{"formula": "rock-salt SnTe", "sg": "Fm-3m, #225", "xc": "r2SCAN meta-GGA", "TDDFT reflectance at 58.4 nm [%]": 1.4, "TDDFT reflectance at 30.4 nm [%]": 0.09, "TDDFT absorption depth at 58.4 nm [nm]": 54.4, "TDDFT absorption depth at 30.4 nm [nm]": 40.8}
{"formula": "CaGe3Se4", "sg": "R3m, #160", "xc": "r2SCAN+rVV10", "magnetic moment per atom [Bohr magnetons per atom]": 0.00}
{"formula": "Heusler Pd2HfIn(211) surface", "xc": "r2SCAN meta-GGA", "surface energy per unit area [J m-2]": 1.63}
{"formula": "ZnIrF6(11-26) surface", "sg": "R-3, #148", "xc": "r2SCAN meta-GGA", "surface energy per unit area [J m-2]": 0.50}
{"formula": "Y4PtCd", "sg": "F-43m, #216", "xc": "r2SCAN, from the Fermi surface", "mean free-carrier plasma frequency ω_pl [eV]": 1.51}
{"formula": "SrZn2O3", "sg": "Immm, #71", "xc": "HSE06 hybrid DFT", "calculated electronic band gap [eV]": 2.98}
{"formula": "SmIO5", "sg": "C2/c, #15", "xc": "HSE06 hybrid DFT", "remark": "4f levels left out", "calculated electronic band gap [eV]": 3.26}
{"formula": "RhCu2Ga7", "sg": "P4/mnc, #128", "xc": "r2SCAN meta-GGA", "density [g/cm^3]": 7.79, "energy above the convex hull of competing phases [meV atom⁻¹]": 28, "cohesive energy per atom [eV per atom]": 3.52, "density of states at the Fermi level [per eV per atom]": 0.22}